the gas-phase protolysis SiH(CH3)(OH)2 + H2O → SiH(OH)3 + CH4 by PW6B95-D3(BJ)//ωB97X-D3(BJ) -> enthalpy of reaction at 298 K -115.8 kJ mol⁻¹
GaP (gallium phosphide), complex of a N substitutional on P and a Ga monovacancy (N_P–V_Ga), charge -3, atom: N with 3 Ga at 1.91 Å, part of the defect by r2SCAN ΔSCF (remark: such values missed their lab check; one k-point can split like atoms by about 0.3 eV) -> N 1s core-level shift with respect to N_P in the 0 charge state -2.12 eV, initial-state component of the N 1s XPS chemical shift, referenced to nitrogen substituting for phosphorus in the 0 charge state -2.32 eV, final-state component of the N 1s CLS (vs. N_P with q = 0) 0.20 eV
SiO2(0001) α-quartz surface bearing 9.7 geminal silanols/nm², reaction O-H* + AlMe3 → O-AlMe2* + CH4 (first ligand exchange), 1.44 nm² simulation cell by transition-state theory on ωB97M-V//r2SCAN+rVV10 with a CCSD(T) cluster correction (remark: r2SCAN+rVV10 missed its lab check on barriers) -> log k (base 10, s⁻¹) referenced to the adsorbed state, T = 300 °C 5.9, log k (base 10, s⁻¹) referenced to the adsorbed state, T = 400 °C 6.9
F-covered Ge(111), reaction H(g) + F* → HF(g) (abstraction by a radical) at a surface Ge atom, 1.25 nm² cell by HSE06-D3(BJ)//r2SCAN+rVV10 (remark: r2SCAN+rVV10 missed its lab check on barriers) -> forward reaction barrier from the adsorbed state 0.43 eV, ETS relative to separated reactants 0.41 eV, reverse activation energy from the adsorbed products 2.20 eV, overall barrier height, largest energy difference between any state and a later, higher one, counting desorption 0.43 eV
HO2⁻-mediated oxidation of the Si-Si bond of SiH3-SiH3 (cluster model for Si) in water, non-concerted oxidation, 1 mol dm⁻³ etchant, no further explicit water molecules by r2SCAN-D4/SMD//B3LYP-D4 (remark: this method missed its lab check; with so few waters the separated reactants lie too high, so the etchant seems too reactive) -> ΔGPC relative to isolated reactants (T = 25 °C) -522.4 kJ mol⁻¹
SiCl3OCH3* ⟶ SiCl2OCH3* + Cl* on the Si-terminated ZrSi2(021) surface (c < a < b) by rev-vdW-DF2 (remark: this method missed its lab check; the saddle is mainly another motion than the bond's breaking) -> energy of the activated complex relative to the reactant in the gas phase -0.27 eV
reaction Cu(cyclo[CCHCHCHCH])(P(CH3)3)* → Cu(P(CH3)3)* + cyclo[CCHCHCHCH]* on Al-terminated θ-CuAl2(001) by RPBE//rev-vdW-DF2 (remark: no saddle, as the path falls straight to the products) -> energy barrier of the proposed pathway from the adsorbed reactant 0.15 eV
the reaction CF3C(O)CO* → CF3CO* + CO* on Ir(100) by optB88-vdW//rev-vdW-DF2 (remark: the same calculation in rev-vdW-DF2 missed its lab check) -> activation energy from the adsorbed reactant 0.12 eV
an extra Fe atom in hydrogenated amorphous silicon carbonitride (SiCN:H) with 39% H, charge +3, Fermi level at mid-gap, mean over cells' lowest sites by r2SCAN+rVV10 on r2SCAN geometries (remark: not checked against measurements; the glass is a bond-switching model; charge or spin leaves the guest in some cells; an electronic state is unsure; the glass settled further in some cells) -> incorporation energy with respect to bulk Fe 7.15 eV, solution energy referenced to the isolated Fe atom 2.26 eV
zero-bias (short-circuit) capacitor with Ir(110) contacts on both faces of a P42/nmc Hf0.5Zr0.5O2(100) layer, 8 cation planes thick, ordered alloy, clamped to the polar phase's lattice, pseudocubic indices, fourfold axis in the plane along the polar phase's long axis, fcc Ir strained to fit the film, abrupt single-domain model by RPBE on r2SCAN+rVV10 geometries (remark: not checked against measurements) -> total energy of the capacitor minus that of its polar-film counterpart 31 meV per formula unit, part of the energy relative to the polar capacitor that comes from the two interfaces and the field -0.31 J/m^2
amorphous InGaZnO4 with 6.9 OH per nm², band of the Ga-O stretch of OH bonded to Ga (one mode per cell) at the reacting site after the step O-SiH2(NEt2)* + H2O → O-SiH2(OH)* + HNEt2 (earlier: SiH2(NEt2)2 binds at O-H and loses NEt2 as HNEt2), 1.2 nm² cell by GGA-PBEsol (remark: such values missed their lab check in r2SCAN+rVV10; one small patch, and a learned potential made the glass; the product may have lower forms) -> vibrational frequency in the harmonic approximation 582 cm^-1
NiSi (nickel monosilicide) (Pnma), Cd diffusing by the vacancy mechanism, at a Si lattice site with a paired Si vacancy, cell axes ordered b < a < c, rich limits bounded by the pure elements or by spontaneously forming vacancies, no competing compounds included by optB86b-vdW on r2SCAN geometries (remark: the same calculation in r2SCAN missed its lab check; an upper bound; diffusion in real samples may be far faster) -> Ni-rich activation energy for diffusion via equilibrium vacancies 2.24 eV, Si-rich activation energy for diffusion via equilibrium vacancies 3.22 eV
the gas-phase abstraction Sn(N(CH3)2)4 + OH → Sn(CH3NCH2)(N(CH3)2)3 + H2O by ωB97M-V//ωB97X-D3(BJ) -> enthalpy of reaction at 298 K -115.5 kJ mol⁻¹, Gibbs free energy of the products relative to the reactants at 100 °C and 1 bar -126.9 kJ mol⁻¹, Gibbs free energy of the products relative to the reactants at 200 °C and 1 bar -130.2 kJ mol⁻¹, Gibbs free energy of the products relative to the reactants at 300 °C and 1 bar -133.6 kJ mol⁻¹, Gibbs free energy of the products relative to the reactants at 400 °C and 1 bar -137.0 kJ mol⁻¹
C-type yttrium oxide, Sn substitutional on Y (Sn_Y), 6-fold O-coordinated Y site, mean distance 2.28 Å, total magnetic moment 0 μB for q = -1 and 1 μB for q = -2 by DD-r2SCAN (remark: one charge is never the lowest (negative U); such values missed their lab check) -> vertical excitation energy from the defect level to the CBM, initial charge state -2 2.31 eV
pristine (0001) facet of alpha-Al2O3, band of the symmetric Si-C stretch of CH3 bonded to Si (mixed with the Al-O stretch of O bonded to three Al and Si; one mode per cell) at the reacting site after the step SiMe3Cl → SiMe3* + Cl*, slab model with a cell area of 1.4 nm² by r2SCAN+rVV10 (remark: such values missed their lab check in r2SCAN+rVV10; other bonds also changed, which the equation doesn't show; the product may have lower forms; less sure, as it couples to atoms that were held) -> vibrational frequency in the harmonic approximation 639 cm^-1
bare Cu(110), ordered monolayer of the amine C18H39N (R-NH2 → RNH2*, R = octadecyl), 5.58 molecules per nm², 1 per cell by optB88-vdW on rev-vdW-DF2 geometries (remark: not checked against measurements; a thicker slab binds a little more weakly) -> per-molecule reaction energy ΔEr (from the uncoated surface and gaseous reactant, ΔEr < 0 favorable) -2.78 eV
Si0.5Ge0.5(100)-(2×1), with one Cl on each dimer atom, O atom (bonded to Si and Ge of the surface) of reacted O3 (split into 2 × O (on Si) and O (on Ge and Si)), coverage 0.82 per nm² by r2SCAN on r2SCAN+rVV10 geometries (remark: one random arrangement of the alloy; other products may be lower) -> ground-state Bader charge of O -1.46 e, Bader charge on core-ionised O, counting the hole's positive charge -0.87 e, core-hole-induced increase in the adsorbate's Bader electron count (overestimates CT) 0.42
Si(100)-(2×1) with every dimer capped by one OH and one H, the OH groups aligned on one side of the row, C atom (in a molecule with no bond to the surface; bonded to 3 H and C) of intact adsorbed EtCOOH, adsorbed at an areal density of 0.85/nm² by PBEsol ΔSCF on r2SCAN+rVV10 geometries (remark: the surface is metastable, as it has a lower form; at best metastable, as a reacted form is lower) -> C 1s core ionization energy (relative to the vacuum level of the surface with no adsorbate, calibrated using one experimental peak) 289.87 eV
S on O's site near the interface of amorphous Al2O3 on monolayer MoS2, 6.6 Å into the amorphous Al2O3 from interface 1, at a site bonded to 3 Al by r2SCAN+rVV10 (remark: one site in one model; shallow levels aren't counted; includes a wider rearrangement of the stack) -> stable charge state with the Fermi level at the VBM of monolayer MoS2 2 e, most stable charge state for EF at the CBM of single-layer MoS2 0.00 e
amorphous In-Ga-Zn oxide (In:Ga:Zn = 1:1:2), O atom (of a hydroxyl; neighbours Zn at 1.94 Å (which has 4 O), Zn at 2.07 Å (4 O), In at 2.30 Å (6 O); H at 0.985 Å; 0.99 Å from the defect) at an O vacancy holding two H (charge +2; as one H on metal and a hydroxyl; the missing O was bonded to 2 In and 2 Zn; nearest metals Zn at 1.9 Å, In at 2.2 Å, In at 2.5 Å, Zn at 2.6 Å and Ga at 3.3 Å) by r²SCAN (remark: such values missed their lab check; a learned potential made the glass) -> ¹⁷O NMR quadrupolar coupling parameter C_Q -4.57 MHz, asymmetry parameter of the nuclear quadrupole interaction 0.48
monoclinic zirconia, complex of a Mg substitutional on Zr and an O monovacancy (Mg_Zr–V_O), charge -1, spin 1/2, on the O site with 3 Zr at a mean 2.09 Å, about C1 symmetry, nucleus: Zr with 7 O at 2.06 to 2.27 Å, 3.4 Å from the atom with the most spin by DD-PBE0 on HSE06 geometries (remark: not checked against measurements) -> CQ(⁹¹Zr) -25.6 MHz
reaction MoH2Cp2* + H* → MoH2(Cp)* + CpH* on Mo(111) by harmonic transition-state theory on optB88-vdW//rev-vdW-DF2 (remark: the same calculation in rev-vdW-DF2 missed its lab check on barriers; an adsorbate's ring lies on the surface, and has nearly left its metal; the saddle is only one stage's, and another may be higher; the barrier may be far too high, as the path may not begin at the reactant's lowest pose; DFT didn't follow the whole path) -> log₁₀(k1/s⁻¹), forward step, per site with θ = 1 for each adsorbed reactant, T = 200 °C -7.0, log₁₀(k1/s⁻¹), forward step, per site with θ = 1 for each adsorbed reactant, T = 300 °C -3.5, log₁₀(k1/s⁻¹), forward step, per site with θ = 1 for each adsorbed reactant, T = 400 °C -1.0
In-Ga-Zn oxide (amorphous, 2:3:1 metal atomic ratio), O atom (bonded to 3 Ga at 1.85 to 1.94 Å), undefected host, quenched structure no. 8 by r2SCAN with semicore states (remark: such values missed their lab check; a learned potential made the glass) -> ¹⁷O NMR quadrupolar coupling parameter C_Q 4.08 MHz
4H-SiC (P63mc), Ge on Si's site next to S on C's site, on the hexagonal site of C and the hexagonal site of Si, net spin 0 μB at charge +2 and 1 μB at charge +1 by r²SCAN (remark: the pair isn't bound at some charges; such barriers missed their lab check, and real ones can be far lower) -> classical hole capture barrier at charge +1 from the configuration coordinate diagram 0.81 eV